Calculated properties

When an isolated pair of neutral As and Re atoms (lowest electronic state found, relative to the separate atoms) is calculated with scalar-relativistic r²SCAN (remark: not checked against measurements; lacks spin-orbit coupling, which matters here), the interaction energy at a separation of 1 Å is 188.5 eV, the interaction energy at a separation of 1.1 Å is 119.0 eV, the interaction energy at a separation of 1.2 Å is 76.18 eV, the interaction energy at a separation of 1.3 Å is 48.21 eV, the interaction energy at a separation of 1.4 Å is 29.87 eV and the interaction energy at a separation of 1.5 Å is 17.19 eV.

When an isolated pair of neutral C and Si atoms (lowest electronic state found, relative to the separate atoms) is calculated with scalar-relativistic MP2 (remark: not checked against measurements), the interaction energy at a separation of 0.7 Å is 85.74 eV, the interaction energy at a separation of 0.8 Å is 54.83 eV, the interaction energy at a separation of 0.9 Å is 34.76 eV, the interaction energy at a separation of 1 Å is 20.72 eV, the interaction energy at a separation of 1.1 Å is 11.01 eV and the interaction energy at a separation of 1.4 Å is -1.668 eV.

When a pair of neutral O and I atoms in vacuum (ΔE = E_pair − ΣE_atom, lowest electronic state identified) is calculated with scalar-relativistic r²SCAN (remark: not checked against measurements), the interaction energy at a separation of 1.1 Å is 41.06 eV, the interaction energy at a separation of 1.2 Å is 22.68 eV, the interaction energy at a separation of 1.3 Å is 11.49 eV, the interaction energy at a separation of 1.4 Å is 4.831 eV, the interaction energy at a separation of 1.5 Å is 0.977 eV and the interaction energy at a separation of 1.6 Å is -1.154 eV.

We ran scalar-relativistic Hartree-Fock on a pair of neutral Ti and Au atoms in vacuum (ΔE = E_pair − ΣE_atom, lowest electronic state identified) (remark: not checked against measurements) and found that its interaction energy at a separation of 1.3 Å is 43.71 eV, its interaction energy at a separation of 1.4 Å is 29.17 eV, its interaction energy at a separation of 1.5 Å is 19.71 eV, its interaction energy at a separation of 1.6 Å is 13.27 eV, its interaction energy at a separation of 1.8 Å is 5.749 eV and its interaction energy at a separation of 2 Å is 1.863 eV.

We ran scalar-relativistic PBE0 on a pair of neutral Li and Pb atoms in vacuum (ΔE = E_pair − ΣE_atom, lowest electronic state identified) (remark: not checked against measurements; lacks spin-orbit coupling, which matters here) and found that its interaction energy at a separation of 0.7 Å is 157.4 eV, its interaction energy at a separation of 0.8 Å is 99.89 eV, its interaction energy at a separation of 0.9 Å is 64.21 eV, its interaction energy at a separation of 1 Å is 42.02 eV, its interaction energy at a separation of 1.1 Å is 28.05 eV and its interaction energy at a separation of 1.2 Å is 19.05 eV.

We ran scalar-relativistic CCSD(T) on a pair of neutral P and Y atoms in vacuum (ΔE = E_pair − ΣE_atom, lowest electronic state identified) (remark: not checked against measurements; less sure, as one determinant describes the pair poorly) and found that its interaction energy at a separation of 1.4 Å is 21.12 eV.

We ran scalar-relativistic r²SCAN on a pair of neutral F and Sc atoms in vacuum (ΔE = E_pair − ΣE_atom, lowest electronic state identified) (remark: not checked against measurements) and found that its interaction energy at a separation of 0.125 Å is 9523.3 eV, its interaction energy at a separation of 0.15 Å is 6975.4 eV, its interaction energy at a separation of 0.2 Å is 4044.1 eV, its interaction energy at a separation of 0.25 Å is 2522.8 eV, its interaction energy at a separation of 0.3 Å is 1677.5 eV and its interaction energy at a separation of 0.35 Å is 1179.4 eV.

When an isolated pair of neutral Cr and Te atoms (lowest electronic state found, relative to the separate atoms) is calculated with scalar-relativistic PBE0 (remark: not checked against measurements), the interaction energy at a separation of 0.7 Å is 631.9 eV, the interaction energy at a separation of 0.8 Å is 394.8 eV, the interaction energy at a separation of 0.9 Å is 257.8 eV, the interaction energy at a separation of 1 Å is 170.2 eV, the interaction energy at a separation of 1.1 Å is 112.0 eV and the interaction energy at a separation of 1.2 Å is 73.48 eV.

We ran scalar-relativistic LDA on a pair of neutral Lu and Ir atoms in vacuum (ΔE = E_pair − ΣE_atom, lowest electronic state identified) (remark: not checked against measurements; lacks spin-orbit coupling, which matters here) and found that its interaction energy at a separation of 1.1 Å is 155.0 eV, its interaction energy at a separation of 1.2 Å is 91.43 eV, its interaction energy at a separation of 1.3 Å is 52.68 eV, its interaction energy at a separation of 1.4 Å is 28.78 eV, its interaction energy at a separation of 1.5 Å is 14.00 eV and its interaction energy at a separation of 1.6 Å is 4.917 eV.

We ran scalar-relativistic MP2 on an isolated pair of neutral He and Ca atoms (lowest electronic state found, relative to the separate atoms) (remark: not checked against measurements) and found that its interaction energy at a separation of 0.6 Å is 81.82 eV, its interaction energy at a separation of 0.7 Å is 53.64 eV, its interaction energy at a separation of 0.8 Å is 37.16 eV, its interaction energy at a separation of 0.9 Å is 26.34 eV, its interaction energy at a separation of 1 Å is 18.66 eV and its interaction energy at a separation of 1.1 Å is 13.11 eV.

When a pair of neutral Xe and W atoms in vacuum (ΔE = E_pair − ΣE_atom, lowest electronic state identified) is calculated with scalar-relativistic Hartree-Fock (remark: not checked against measurements), the interaction energy at a separation of 0.4 Å is 8543.8 eV, the interaction energy at a separation of 0.45 Å is 5918.7 eV, the interaction energy at a separation of 0.5 Å is 4241.4 eV, the interaction energy at a separation of 0.6 Å is 2342.8 eV, the interaction energy at a separation of 0.7 Å is 1354.5 eV and the interaction energy at a separation of 0.8 Å is 810.9 eV.

We ran scalar-relativistic LDA on an isolated pair of neutral Sc and Fe atoms (lowest electronic state found, relative to the separate atoms) (remark: not checked against measurements) and found that its interaction energy at a separation of 1.8 Å is -4.743 eV.

When a pair of neutral O and Sn atoms in vacuum (ΔE = E_pair − ΣE_atom, lowest electronic state identified) is calculated with scalar-relativistic PBE0 (remark: not checked against measurements), the interaction energy at a separation of 0.2 Å is 7491.9 eV, the interaction energy at a separation of 0.25 Å is 4625.9 eV, the interaction energy at a separation of 0.3 Å is 3031.2 eV, the interaction energy at a separation of 0.35 Å is 2099.1 eV, the interaction energy at a separation of 0.4 Å is 1513.8 eV and the interaction energy at a separation of 0.45 Å is 1109.8 eV.

When a pair of neutral Co and Br atoms in vacuum (ΔE = E_pair − ΣE_atom, lowest electronic state identified) is calculated with scalar-relativistic Hartree-Fock (remark: not checked against measurements), the interaction energy at a separation of 2 Å is -1.064 eV.

When a pair of neutral Mo and Re atoms in vacuum (ΔE = E_pair − ΣE_atom, lowest electronic state identified) is calculated with scalar-relativistic r²SCAN (remark: not checked against measurements), the interaction energy at a separation of 0.35 Å is 10528.0 eV, the interaction energy at a separation of 0.4 Å is 7216.2 eV, the interaction energy at a separation of 0.45 Å is 5040.1 eV, the interaction energy at a separation of 0.5 Å is 3549.5 eV, the interaction energy at a separation of 0.6 Å is 1886.9 eV and the interaction energy at a separation of 0.7 Å is 1078.5 eV.

When a pair of neutral Al and Ta atoms in vacuum (ΔE = E_pair − ΣE_atom, lowest electronic state identified) is calculated with scalar-relativistic Hartree-Fock (remark: not checked against measurements; lacks spin-orbit coupling, which matters here), the interaction energy at a separation of 0.9 Å is 180.5 eV, the interaction energy at a separation of 1 Å is 118.8 eV, the interaction energy at a separation of 1.1 Å is 78.03 eV, the interaction energy at a separation of 1.2 Å is 51.66 eV, the interaction energy at a separation of 1.3 Å is 34.38 eV and the interaction energy at a separation of 1.4 Å is 23.33 eV.

When a pair of neutral Y and Hg atoms in vacuum (ΔE = E_pair − ΣE_atom, lowest electronic state identified) is calculated with scalar-relativistic MP2 (remark: not checked against measurements; less sure, as one determinant describes the pair poorly), the interaction energy at a separation of 2.2 Å is 2.757 eV and the interaction energy at a separation of 2.6 Å is 0.507 eV.

We ran scalar-relativistic MP2 on a pair of neutral B and Ba atoms in vacuum (ΔE = E_pair − ΣE_atom, lowest electronic state identified) (remark: not checked against measurements) and found that its interaction energy at a separation of 1.6 Å is 5.195 eV, its interaction energy at a separation of 1.8 Å is 1.931 eV and its interaction energy at a separation of 2 Å is 0.382 eV.

When a pair of neutral Ca and W atoms in vacuum (ΔE = E_pair − ΣE_atom, lowest electronic state identified) is calculated with scalar-relativistic MP2 (remark: not checked against measurements), the interaction energy at a separation of 0.45 Å is 2703.4 eV, the interaction energy at a separation of 0.5 Å is 1936.0 eV, the interaction energy at a separation of 0.6 Å is 1064.4 eV, the interaction energy at a separation of 0.7 Å is 619.5 eV, the interaction energy at a separation of 0.8 Å is 367.5 eV and the interaction energy at a separation of 0.9 Å is 223.3 eV.

When a pair of neutral H and Zn atoms in vacuum (ΔE = E_pair − ΣE_atom, lowest electronic state identified) is calculated with scalar-relativistic Hartree-Fock (remark: not checked against measurements), the interaction energy at a separation of 0.6 Å is 36.47 eV, the interaction energy at a separation of 0.7 Å is 22.04 eV, the interaction energy at a separation of 0.8 Å is 13.42 eV, the interaction energy at a separation of 0.9 Å is 7.998 eV, the interaction energy at a separation of 1 Å is 4.511 eV and the interaction energy at a separation of 1.1 Å is 2.274 eV.

We ran scalar-relativistic PBE0 on a pair of neutral Ne and Tl atoms in vacuum (ΔE = E_pair − ΣE_atom, lowest electronic state identified) (remark: not checked against measurements) and found that its interaction energy at a separation of 0.25 Å is 7792.0 eV, its interaction energy at a separation of 0.3 Å is 5008.7 eV, its interaction energy at a separation of 0.35 Å is 3380.9 eV, its interaction energy at a separation of 0.4 Å is 2372.8 eV, its interaction energy at a separation of 0.45 Å is 1707.8 eV and its interaction energy at a separation of 0.5 Å is 1249.3 eV.

We ran scalar-relativistic CCSD(T) on a pair of neutral Ti and Sn atoms in vacuum (ΔE = E_pair − ΣE_atom, lowest electronic state identified) (remark: not checked against measurements) and found that its interaction energy at a separation of 2 Å is 1.513 eV and its interaction energy at a separation of 2.4 Å is -1.226 eV.

When an isolated pair of neutral Sc and Ag atoms (lowest electronic state found, relative to the separate atoms) is calculated with scalar-relativistic LDA (remark: not checked against measurements), the interaction energy at a separation of 2 Å is -0.554 eV, the interaction energy at a separation of 2.2 Å is -1.644 eV and the interaction energy at a separation of 2.4 Å is -2.076 eV.

When a pair of neutral Ti and In atoms in vacuum (ΔE = E_pair − ΣE_atom, lowest electronic state identified) is calculated with scalar-relativistic ωB97M-V (remark: not checked against measurements), the interaction energy at a separation of 1.2 Å is 68.43 eV, the interaction energy at a separation of 1.3 Å is 46.41 eV, the interaction energy at a separation of 1.4 Å is 31.64 eV, the interaction energy at a separation of 1.5 Å is 21.69 eV, the interaction energy at a separation of 1.6 Å is 14.84 eV and the interaction energy at a separation of 1.8 Å is 6.888 eV.

When a pair of neutral Cu and Y atoms in vacuum (ΔE = E_pair − ΣE_atom, lowest electronic state identified) is calculated with scalar-relativistic ωB97M-V (remark: not checked against measurements), the interaction energy at a separation of 1.2 Å is 45.39 eV, the interaction energy at a separation of 1.3 Å is 28.72 eV, the interaction energy at a separation of 1.4 Å is 18.17 eV, the interaction energy at a separation of 1.5 Å is 11.52 eV, the interaction energy at a separation of 1.6 Å is 7.303 eV and the interaction energy at a separation of 1.8 Å is 2.630 eV.

We ran scalar-relativistic CCSD(T) on an isolated pair of neutral Al and Mo atoms (lowest electronic state found, relative to the separate atoms) (remark: not checked against measurements) and found that its interaction energy at a separation of 2.2 Å is -0.472 eV and its interaction energy at a separation of 2.4 Å is -1.044 eV.

We ran scalar-relativistic ωB97M-V on a pair of neutral P and Pb atoms in vacuum (ΔE = E_pair − ΣE_atom, lowest electronic state identified) (remark: not checked against measurements) and found that its interaction energy at a separation of 0.7 Å is 614.0 eV, its interaction energy at a separation of 0.8 Å is 374.3 eV and its interaction energy at a separation of 0.9 Å is 231.4 eV.

When a pair of neutral N and Cd atoms in vacuum (ΔE = E_pair − ΣE_atom, lowest electronic state identified) is calculated with scalar-relativistic ωB97M-V (remark: not checked against measurements), the interaction energy at a separation of 1.6 Å is 3.224 eV, the interaction energy at a separation of 1.8 Å is 1.141 eV, the interaction energy at a separation of 2 Å is 0.189 eV and the interaction energy at a separation of 2.2 Å is -0.073 eV.

When a pair of neutral Xe and Pt atoms in vacuum (ΔE = E_pair − ΣE_atom, lowest electronic state identified) is calculated with scalar-relativistic CCSD(T) (remark: not checked against measurements), the interaction energy at a separation of 1.1 Å is 221.9 eV.

We ran scalar-relativistic MP2 on a pair of neutral Na and Sr atoms in vacuum (ΔE = E_pair − ΣE_atom, lowest electronic state identified) (remark: not checked against measurements) and found that its interaction energy at a separation of 2.2 Å is 2.885 eV, its interaction energy at a separation of 2.4 Å is 1.931 eV, its interaction energy at a separation of 2.6 Å is 1.245 eV, its interaction energy at a separation of 2.8 Å is 0.759 eV, its interaction energy at a separation of 3 Å is 0.431 eV and its interaction energy at a separation of 3.25 Å is 0.186 eV.

We ran scalar-relativistic LDA on an isolated pair of neutral C and Na atoms (lowest electronic state found, relative to the separate atoms) (remark: not checked against measurements) and found that its interaction energy at a separation of 0.7 Å is 64.25 eV, its interaction energy at a separation of 0.8 Å is 39.64 eV, its interaction energy at a separation of 0.9 Å is 25.62 eV, its interaction energy at a separation of 1 Å is 17.29 eV, its interaction energy at a separation of 1.1 Å is 11.96 eV and its interaction energy at a separation of 1.2 Å is 8.272 eV.

We ran scalar-relativistic PBE0 on an isolated pair of neutral Be and Au atoms (lowest electronic state found, relative to the separate atoms) (remark: not checked against measurements) and found that its interaction energy at a separation of 1.6 Å is -0.107 eV and its interaction energy at a separation of 1.8 Å is -1.847 eV.